compound & symmetry & case & theory & remark & result \\
\hline
one adsorbed Mo atom at a step along the close-packed direction of Mo(110) with an alternating Mo–Ta edge & - & - & transition-state theory on PBEsol with r2SCAN+rVV10's prefactor & the same calculation in r2SCAN+rVV10 missed its lab check on barriers; the added element's arrangement is assumed; the prefactor is assumed, and may be tenfold off & k$_{ex}$,down per path (T = 25 °C) 1.2 s⁻¹; k$_{ex}$,down per path (T = 100 °C) 340 s⁻¹; k$_{ex}$,down per path (T = 250 °C) 220000 s⁻¹; k$_{ex}$,down per path (T = 400 °C) 7.8e+06 s⁻¹ \\
amorphous SiO$_2$ with a surface OH density of 4.1 nm⁻² & - & band of the antisymmetric C-H stretch of CH3 bonded to Si (4 modes per cell) at the reacting site after the step O-H* + SiMe3Cl → O-SiMe2Cl* + CH4, 1.5 nm² cell & PBEsol & one small patch, and a learned potential made the glass; the product may have lower forms & d$_{avg}$ of the bonds involved in the stretching mode 1.103 Å \\
Ru interstitial in a-La$_2$Si$_2$O$_7$ & - & charge 0, mean over cells & r2SCAN+rVV10 on r2SCAN geometries & not checked against measurements; a learned potential made the glass & energy barrier to migrate 10 Å from the most stable site 2.16 eV \\
N_Ti in TiSi$_2$(131) (C54 phase, Si/Ti termination, site depth 2.8 Å) & - & axes a < b < c, N relaxes off the site & RPBE on rescaled rev-vdW-DF2 geometries & the same calculation in rev-vdW-DF2 missed its lab check on pure metals & formation energy of substitutional N at the Ti site relative to NH$_3$(g) − 3/2 H$_2$(g) and Ti(s) 4.25 eV; energy of the impurity at this site relative to the same kind of site 4.6 Å deep (negative means more stable here) -0.35 eV \\
IGZO & P2/m, monoclinic & oxygen–zinc divacancy, with its cations ordered, on the O site with 2 Ga + 2 Zn neighbours at a mean 1.99 Å, net spin 0 μB at charge +2 and 1 μB at charge +1, in a metastable form at charge +2 & DD-r2SCAN & may be a broken-symmetry spin state; one charge is never the lowest (negative U) & trap level E$_t$ − E$_v$ (2+/+) 1.01 eV; trap depth E$_c$ − E$_t$ (2+/+) 3.07 eV \\
SiBrI$_3$* dissociation to SiBrI$_2$* + I* over Si-terminated TiSi(210) (lattice constants b < c < a) & - & - & rev-vdW-DF2 & this method missed its lab check; it probably has a faster way to split; further bonds break past the saddle & E$_a$,app (from the gas-phase reactant) -2.25 eV \\
the gas-phase ion-pair formation e⁻ + ZnEt(SiMe3) → Zn(SiMe3)⁺ + C2H5⁻ + e⁻ & - & - & B2GP-PLYP-D3(BJ)//ωB97X-D3(BJ) & not checked against measurements & thermodynamic threshold energy at 0 K 8.83 eV \\
hydrogenated amorphous silicon nitride (SiN:H) with 20% H (modelled as Si44N62H26) & - & one Xe atom, at one cell's bottleneck, in a ring of 6 Si, 5 N and 1 H atoms, centred 0.79 Å from the nearest atom of the undisturbed glass, closest contact Xe to H 2.36 Å & r2SCAN+rVV10 & the glass is a bond-switching model; bonds of the glass change & hop length 7.4 Å; largest net atomic displacement in the glass network on barrier crossing 1.7 Å; single-hop migration barrier from the shallower site (coarser settings) 2.41 eV; single-hop migration barrier from the deeper site (coarser settings) 5.40 eV \\
tantalum nitride & P$\bar{6}$m2, hexagonal & WC-type structure, in uniaxial strain normal to (0001), lateral lattice held & PBEsol & - & σ$_{true}$ (tension, ε = 1.2%) 9.90 GPa; σ$_{true}$ (tension, ε = 3%) 23.4 GPa; σ$_{true}$ (tension, ε = 6%) 42.9 GPa; σ$_{true}$ (tension, ε = 9%) 59.1 GPa; σ$_{true}$ (tension, ε = 12%) 72.7 GPa \\
short-circuited SrRuO$_3$/BaTiO$_3$/SrRuO$_3$ (001) capacitor with a tetragonal P4mm film and RuO$_2$-terminated electrodes & - & 21 cation planes thick, ending in BaO, cubic perovskite SrRuO3 strained to fit the film, abrupt single-domain model & r2SCAN+rVV10 & not checked against measurements; sensitive to spin; a band edge is near the Fermi level in r2SCAN+rVV10, so carriers may spill into the film & displacement field D in the middle of the film 23.8 μC/cm² \\
an adlayer of Cp on Si-terminated MnP-type RhSi(011) (axes b < a < c) & - & 1.58 nm² cell & rev-vdW-DF2 & not checked against measurements; a forced packing, past saturation & E$_{form}$ per adsorbate (mean, 5.7 nm⁻², reference states CH$_4$(g), H$_2$(g)) 6.01 eV \\
the aqueous reaction NH2OH + Si(NH2)(NHSiH3)3 → NH3 + Si(ONH2)(NHSiH3)3 & - & undissociated molecules at 1 mol/L in pure water, no explicit solvent & DLPNO-CCSD(T)/CBS//B3LYP-D4 plus ωB97M-V/SMD solvation & checked against only a few measurements & ΔG at 25 °C -40.2 kJ/mol \\
gas-phase abstraction Co(tmeda)Cl2 + CH3 → Co(CH3N(CH3)CH2CHN(CH3)CH3)Cl2 + CH4 & - & tmeda: tetramethylethylenediamine & ωB97M-V//ωB97X-D3(BJ) & this method missed its lab check on activation energies; spin-contaminated & ΔH‡(298 K) relative to separated reactants on the triplet surface 41.2 kJ/mol \\
dissociation of gaseous SiCl(NH$_3$) into SiCl and NH$_3$ & - & - & PBE0-D3(BJ)//ωB97X-D3(BJ) & not checked against measurements & ΔE$_{diss}$(0 K) 0.96 eV \\
fragmentation of gaseous AlCl₂(NH₂)⁺ to AlCl(NH₂)⁺ and a neutral Cl atom & - & - & ωB97M-V//ωB97X-D3(BJ) & not checked against measurements & fragmentation energy at 0 K 2.43 eV \\
TaCoSi & Pnma, orthorhombic & r2SCAN structure, axes b < a < c & HSE06 & - & v$_F$ (Fermi-surface average) 3.45 ×10⁵ m/s \\